| Formula | Symmetry | Case | Functional | Average nearest-neighbor outward relaxation at the defect site [Å] | Maximum host-atom displacement [Å] |
|---|---|---|---|---|---|
| As1 Ca2 H1 | Cmcm | V_{H}⁰ center, simulation box of 32 atoms | DFT-r2SCAN | 0.032 | 0.062 |
| F4 O2 Rb2 Te1 | I4/m | V_{F}⁰ center, simulation box of 36 atoms | DFT-r2SCAN | -0.181 | 0.183 |
| Al2MnWO8 | Cmmm | neutral Mn-on-Al antisite, 48-atom cell | DFT-r2SCAN | 0.042 | 0.079 |
| iron digermanide (FeGe2) | P42/mnm | V_{Fe}⁰ center, simulation box of 24 atoms | DFT-PBEsol | -0.117 | 0.129 |
| Al4 Ca1 Mg8 | C2/m | V_{Mg}⁰ center (14-fold site), simulation box of 26 atoms | DFT-r2SCAN | 0.001 | 0.190 |
| SbBrCl3 | P1 | neutral Cl-on-Br antisite (site 1 of 2), 30-atom cell | r2SCAN+D3(BJ) | 0.006 | 0.075 |
| Se1 Te5 Zn6 | Pm | Zn_{Te}⁰ center (site 2 of 5), simulation box of 24 atoms | DFT-r2SCAN | -0.155 | 0.838 |
| Mg5LaAg4 | P4/mmm | neutral Ag vacancy (site 2 of 2), 40-atom cell | DFT-r2SCAN | -0.066 | 0.102 |
| C1 Ge10 Si5 | Pm | V_{Ge}⁰ center (site 6 of 10), simulation box of 64 atoms | DFT-r2SCAN | -0.357 | 0.502 |
| SnGe4SiN8 | F-43m | neutral Si-on-Ge antisite, 28-atom cell | DFT-r2SCAN | -0.067 | 0.078 |
| Fe5 Ga1 P1 | P4/mmm | Ga_{P}⁰ center, simulation box of 28 atoms | DFT-PBEsol | 0.087 | 0.087 |
| C1 Ir1 Pd1 Y2 | P4/mmm | V_{Pd}⁰ center, simulation box of 40 atoms | DFT-r2SCAN | 0.005 | 0.055 |
| Pd1 Pt2 Ti2 | P4/mbm | V_{Ti}⁰ center, simulation box of 30 atoms | DFT-r2SCAN | -0.041 | 0.245 |
| Ca1 Cd1 Cl2 H2 O2 | P3m1 | V_{H}⁰ center (site 2 of 2), simulation box of 32 atoms | DFT-HSE06 | 0.123 | 0.123 |
| MnFe2Al | F-43m | neutral Fe vacancy (next to 4 Al and 4 Fe), 32-atom cell | DFT-r2SCAN | -0.108 | 0.112 |
| Al1 Co1 Si1 | F-43m | V_{Si}⁰ center, simulation box of 24 atoms | DFT-r2SCAN | 0.010 | 0.018 |